Formula; Symmetry; Case; Theory; Remark; Result
alpha-stannous oxide; -; Na replacing Sn (NaSn), charge -1, atom: O with 3 Sn at 2.13 to 2.16 Å and 1 Na at 2.30 Å, 2.3 Å from the defect; r²SCAN; -; "net Bader charge on O in the ground state -1.33 e; defect-induced change in the Bader charge on oxygen -0.01 e"
titanium aluminide; P4/mmm; L1_0 structure, uniaxial strain normal to (001), lateral lattice fixed; r²SCAN; run without spin, though a magnetic state lies lower at the highest stress; "dilatation at 1.2% applied strain in tension 1.2 %; dilatation at 3% applied strain in tension 3.0 %"
p(2×2)-reconstructed Si(100) slab (initially adsorbate-free, tilted dimers) with Br added at a surface density of 6.8 nm⁻²; -; recoil ejection of SiBr from the surface, one run with SiBr recoiling as a unit at an initial 16.57 eV along the outward normal, bound to the surface by 3 Si–Si bonds, its Si starting 2.10 Å below the uppermost atom, 1.18 nm² supercell at 0 K; r2SCAN molecular dynamics; -; "force on the SiBr group directed back towards the surface at 9.59 fs 3.36 eV/Å; force on the SiBr group directed back towards the surface at 19.66 fs 4.61 eV/Å; force on the SiBr group directed back towards the surface at 30.09 fs 4.16 eV/Å; force on the SiBr group directed back towards the surface at 42.84 fs 2.00 eV/Å; force on the SiBr group directed back towards the surface at 54.34 fs 1.71 eV/Å; force on the SiBr group directed back towards the surface at 66.46 fs 1.70 eV/Å"
amorphous oxide of Ga and Zn in the atomic ratio 2:1; -; "O atom (bonded to 2 Ga and 1 Zn; 2.65 Å from the defect) at an O vacancy holding two H (charge 0; as two H on metals; the missing O was bonded to 3 Ga; nearest metals Ga at 1.8 Å, Ga at 2.1 Å, Ga at 2.2 Å, Zn at 3.4 Å and Ga at 3.5 Å)"; r²SCAN; "such values missed their lab check; a learned potential made the glass"; "oxygen-17 quadrupolar coupling C_Q 5.40 MHz; EFG tensor asymmetry 0.16"
O2 molecule at an interstitial site in amorphous InGaZnO with an In:Ga:Zn ratio of 5:1:3; -; -; HSE; "a learned potential made the glass; not checked against measurements, and a related check on crystals missed"; standard deviation among sites neighboring voids of the 0/-1 charge-state transition level 0.40 eV
bare rutile TiO2(110); -; recoil ejection of Ti from the surface, kick along the outward normal to the Ti atom, which has 5 Ti-O bonds to the surface and lies 1.44 Å below the highest atom, 1.15 nm² cell at 0 K; HSE06 on r2SCAN geometries; "not checked against measurements; the free atom's calculated spin isn't the real one's"; energy to remove a neutral Ti atom to infinity without relaxation 20.89 eV
NO on the (101) face of Al/Cu-terminated θ-CuAl2; -; -; detailed balance with unit sticking on rev-vdW-DF2; this method missed its lab check on binding energies; "log10 of the desorption rate constant in s⁻¹ at 200 °C -15.6; log10 of the desorption rate constant in s⁻¹ at 300 °C -9.9; log10 of the desorption rate constant in s⁻¹ at 400 °C -5.9"
layered hexagonal (held flat) AlN with O on 6.25% of the anion sites and compensating vacancies on 2.08% of the cation sites; -; clamped to the wurtzite phase's (0001) plane at +1% biaxial strain, Al47N45O3 cell; r2SCAN+rVV10; -; "CN_eff(Al) 3.8; mean bond distance of Al to its bonded neighbours 1.847 Å; CN_eff(N) 3.8; mean bond distance of N to its bonded neighbours 1.850 Å; CN_eff(O) 2.5; mean bond distance of O to its bonded neighbours 1.800 Å"
quartz-type germanium oxide; -; Pd replacing Ge (PdGe); HSE; -; "zero-phonon transition energy for hole capture by the q = -1 defect 2.93 eV; reorganization energy for hole capture by the q = -1 defect 1.02 eV; mean phonon energy ħω for hole capture at q = -1 64 meV; classical energy barrier for hole capture by multiphonon emission at charge -1 0.89 eV; photoluminescence peak energy for radiative recombination of a valence-band hole with the defect in charge state -1 1.91 eV; emission linewidth at 300 K for hole capture by the -1 charge state 0.65 eV"
GaN (wurtzite), Sr content 16.7% and Sn content 16.7% of cation sites; -; stress-free, single Ga32Sr8Sn8N48 special quasirandom structure, lowest-barrier path found without constraints for polarization reversal in 48 formula units; r2SCAN+rVV10; -; "volume per cation site at the transition state 26.84 Å^3; ratio of lattice constants c/a at the transition state 1.616; calculated E_gap (at the transition state) 0.47 eV"
one Se atom + pristine 1L-WS2 (1H phase, no substrate); -; -; r2SCAN+rVV10; "bonds of the sheet break open; new bonds form within the sheet; the atom probably desorbs more easily than it passes"; ZPE correction to E_a for passing through the sheet, from the adsorbed configuration 0.01 eV
(0001)-oriented α-quartz (SiO2) with 9.7 × 10¹⁴ geminal surface hydroxyls per cm²; -; "etch step (*O)SiCl3 + HCl(g) → *OH + SiCl4(g) (HCl breaking the last Si-O back bond; once the site has reacted with 1 HCl), 1.44 nm² surface cell"; transition-state theory on HSE06-D3(BJ)//r2SCAN+rVV10 with a CCSD(T) cluster correction; "r2SCAN+rVV10 missed its lab check on barriers; a higher saddle may lie on the way"; "log10 reaction rate (s⁻¹ per free site, from gas, 1 Torr, 25 °C) -34.4; log10 reaction rate (s⁻¹ per free site, from gas, 1 Torr, 250 °C) -18.8; log10 reaction rate (s⁻¹ per free site, from gas, 1 Torr, 600 °C) -10.4; log₁₀ of the surface reaction rate constant k (s⁻¹) from the adsorbed state at 25 °C -29.9; log₁₀ of the surface reaction rate constant k (s⁻¹) from the adsorbed state at 250 °C -12.1; log₁₀ of the surface reaction rate constant k (s⁻¹) from the adsorbed state at 600 °C -2.7"